First-principles data

Compound, Case, Functional, Remark, "ETS(covered) − ETS(clean), both relative to the gas phase [eV]"
Rh(hfac)(CO)₂* → Rh(hfac)(CO)* + CO* on Rh(211) at 5.6 Al per nm² precoverage, "1.78 nm² cell, hfac: hexafluoroacetylacetonate", optB88-vdW//rev-vdW-DF2, the same calculation in rev-vdW-DF2 missed its lab check on clean surfaces' barriers; it binds differently on the clean surface, -1.57
surface reaction SiH₃N(CH₃)₂_ad → SiH₂N(CH₃)₂_ad + H_ad on Si-terminated NbSi₂(101̄2) in the presence of 6.5 coadsorbed Br per nm², 1.53 nm² cell, rev-vdW-DF2, "this method missed its lab check on clean surfaces' barriers; the surface itself rearranges; the layer rearranges into a higher form than its reference, and a lower one may exist; getting through the layer probably has a higher barrier; it binds differently on the clean surface", 1.67
reaction Ru(EtCp)(dmpd)* → Ru(dmpd)* + (EtCp)* on Ru(10-15) precovered with 5.9 O per nm², "1.69 nm² cell, dmpd: 2,4-dimethylpentadienyl", r2SCAN+rVV10//rev-vdW-DF2, "the same calculation in rev-vdW-DF2 missed its lab check on clean surfaces' barriers; the barrier may be far too high, as the path may not begin at the reactant's lowest pose; the layer rearranges into a higher form than its reference, and a lower one may exist; the search may have missed a lower arrangement of the layer; the clean surface's value is doubtful", 3.81
the reaction Al(CH3)2Cl* → Al(CH3)2* + Cl* on Al/Ir-terminated IrAl(110) precovered with 7.8 CH3 per nm², 1.02 nm² cell, optB88-vdW//rev-vdW-DF2, "the same calculation in rev-vdW-DF2 missed its lab check on clean surfaces' barriers; the surface itself rearranges; the layer rearranges into a higher form than its reference, and a lower one may exist; it binds differently on the clean surface; the clean surface's value is doubtful", 3.08
the reaction AlH3(N(CH3)3)* → AlH3* + N(CH3)3* on Al/Ni-terminated NiAl(110) precovered with 2.4 dmap per nm², "1.64 nm² cell, dmap: 1-dimethylamino-2-propoxide", r2SCAN+rVV10//rev-vdW-DF2, "the same calculation in rev-vdW-DF2 missed its lab check on clean surfaces' barriers; the layer has a lower arrangement that the search missed; the barrier may be far too high, as the path may not begin at the reactant's lowest pose; the clean surface's cell may differ in width; the clean surface's value is doubtful", 0.11
dissociation SiHCl₃* → SiHCl₂* + Cl* on the mixed Ru/Si-terminated RuSi(110) surface (CsCl structure) precovered with 6.2 CO per nm², 0.97 nm² cell, rev-vdW-DF2, this method missed its lab check on clean surfaces' barriers; DFT didn't follow the whole path; the clean surface's value is doubtful, 0.53
the reaction SiH2I2* → SiH2I* + I* on Si-terminated C54-TiSi2(111) precovered with 15.4 F per nm², 1.36 nm² cell, rev-vdW-DF2, "this method missed its lab check on clean surfaces' barriers; the layer has a lower arrangement that the search missed; the surface itself rearranges; counts from the reactant's rearranged layer; the top may be too high, as its layer is in a higher form than the reactant's; may include a further rebuilding of the surface; it binds differently on the clean surface", 2.13
the reaction N2H4* → NH2NH* + H* on Mo(321) precovered with 9.0 CO per nm², 1.11 nm² cell, RPBE//rev-vdW-DF2, the layer has a lower arrangement that the search missed; counts from the reactant's rearranged layer; the search may have missed a lower arrangement of the layer, 0.37
the reaction HCl* → Cl* + H* on Al/Rh-terminated RhAl(110) precovered with 8.9 O per nm², 1.01 nm² cell, rev-vdW-DF2, this method missed its lab check on clean surfaces' barriers; the saddle has no imaginary mode on a rigid slab; the surface itself rearranges; may include a further rebuilding of the surface; the clean surface's value is doubtful, -0.15
reaction AlH3(N(CH3)3)* → AlH3* + N(CH3)3* on Al-terminated Al3Ta(110) precovered with 15.1 F per nm², 1.4 nm² cell, rev-vdW-DF2, "this method missed its lab check on clean surfaces' barriers; the layer has a lower arrangement that the search missed; the surface itself rearranges; counts from the reactant's rearranged layer; the top may be too high, as its layer is in a higher form than the reactant's; the search may have missed a lower arrangement of the layer; may include a further rebuilding of the surface; only an estimate, as no saddle converged; it binds differently on the clean surface", 0.49
SiH₂Cl₂* → SiH₂Cl* + Cl* on Ni/Si-terminated NiSi(111) with 1.9 Me-amd per nm², "1.54 nm² cell, Me-amd: N,N'-dimethylacetamidinate", RPBE//rev-vdW-DF2, the search may have missed a lower arrangement of the layer; getting through the layer probably has a higher barrier; an earlier saddle may be higher; the clean surface's cell may differ in width; the clean surface's value is doubtful; it binds differently on the clean surface, -0.17
the reaction HCOOH* → HCO* + OH* on Ir(111) precovered with 3.1 acac per nm², "1.61 nm² cell, acac: acetylacetonate", rev-vdW-DF2, "this method missed its lab check on clean surfaces' barriers; the layer has a lower arrangement that the search missed; counts from the reactant's rearranged layer; the top may be too high, as its layer is in a higher form than the reactant's; the search may have missed a lower arrangement of the layer; it binds differently on the clean surface; the clean surface's cell may differ in width", 0.57
reaction Ni(CH2CHCH2)(Cp)* → Ni(Cp)* + CH2CHCH2* on Si-terminated NiSi2(111) precovered with 7.8 Cl per nm², 1.15 nm² cell, RPBE//rev-vdW-DF2, "the surface itself rearranges; the layer rearranges into a higher form than its reference, and a lower one may exist; it binds differently on the clean surface", 2.95
reaction AlH3(N(CH3)3)* → AlH3* + N(CH3)3* on Al-terminated θ-CuAl2(001) precovered with 1.1 iPr-amd per nm², "1.83 nm² cell, iPr-amd: N,N'-diisopropylacetamidinate", optB88-vdW//rev-vdW-DF2, the same calculation in rev-vdW-DF2 missed its lab check on clean surfaces' barriers; the clean surface's cell may differ in width, 0.13
the reaction Co(tmeda)Cl2* → CoCl2* + tmeda* on Si-terminated CoSi2(111) precovered with 16.1 Si per nm², "1.49 nm² cell, tmeda: tetramethylethylenediamine", optB88-vdW//rev-vdW-DF2, "the same calculation in rev-vdW-DF2 missed its lab check on clean surfaces' barriers; the clean surface was searched harder than the layer; only an estimate, as no saddle converged; a reactant or product has no intact minimum", 0.21
reaction SiH3N(CH3)2* → SiH2N(CH3)2* + H* on Si-terminated PtSi(011) (axes b < a < c) precovered with 3.8 CH3 per nm², 1.58 nm² cell, RPBE//rev-vdW-DF2, -, 0.65
Co(CH₂CHCH₂)(CO)₃* → Co(CH₂CHCH₂)(CO)₂* + CO* on Cl-precovered (6.4 nm⁻²) Co/Si-terminated CoSi(100), 1.56 nm² cell, RPBE//rev-vdW-DF2, "the barrier may be too high, as the path starts above the reactants' lowest state; the saddle has no imaginary mode on a rigid slab; the surface itself rearranges; the layer rearranges into a higher form than its reference, and a lower one may exist; the clean surface's value is doubtful", 3.38
reaction Al(CH₃)₂Cl* → Al(CH₃)₂* + Cl* on Al-terminated RuAl(100) precovered with 6.5 CH₃ per nm², 1.07 nm² cell, optB88-vdW//rev-vdW-DF2, "the same calculation in rev-vdW-DF2 missed its lab check on clean surfaces' barriers; the saddle has no imaginary mode on a rigid slab; the layer rearranges into a higher form than its reference, and a lower one may exist; it binds differently on the clean surface", 1.87
reaction Si2Cl6* → 2 SiCl3* on Ni-terminated δ-Ni2Si(100) (axes b < a < c) precovered with 1.9 CH2CHCH2 per nm², 1.05 nm² cell, rev-vdW-DF2, "this method missed its lab check on clean surfaces' barriers; the barrier may be too high, as the path starts above the reactants' lowest state; the layer rearranges into a higher form than its reference, and a lower one may exist; the clean surface's value is doubtful; it binds differently on the clean surface", 1.35
the reaction SiHCl3* → SiHCl2* + Cl* on Si-terminated TaSi2(10-12) precovered with 6.5 I per nm², 1.53 nm² cell, optB88-vdW//rev-vdW-DF2, "the same calculation in rev-vdW-DF2 missed its lab check on clean surfaces' barriers; the surface itself rearranges; the layer rearranges into a higher form than its reference, and a lower one may exist; the search may have missed a lower arrangement of the layer; it binds differently on the clean surface", 2.46
the reaction MoI4* + Si* → MoI3* + SiI* on Si-terminated Mo3Si(110) precovered with 8.9 Si per nm², 1.35 nm² cell, RPBE//rev-vdW-DF2, the clean surface's value is doubtful, 1.58
reaction Si3H8* → SiH3SiH2* + SiH3* on Si-terminated MnP-type RhSi(011) (axes b < a < c) precovered with 4.4 PF3 per nm², 1.58 nm² cell, rev-vdW-DF2, "this method missed its lab check on clean surfaces' barriers; only an estimate, as no saddle converged; it binds differently on the clean surface; the clean surface's value is doubtful", 0.62
MoF₆* dissociation to MoF₅* + F* on the (112) face of Si-terminated tetragonal MoSi₂ carrying 3.2 N(CH₃)₂ per nm², 1.24 nm² cell, RPBE//rev-vdW-DF2, the saddle is mainly another motion than the bond's breaking; the clean surface's value is doubtful; it binds differently on the clean surface, 0.86